Simulation summary

formula, case, functional, remark, ionization energy [eV]
WS2, "2D sheet, bilayer, 180° twist, S on top of S", optB88-vdW, -, 5.7
Bi2SeTe2, "2D sheet, bilayer, 180° twist, Te on top of Te", PBE+D3(BJ), doubtful, 5.6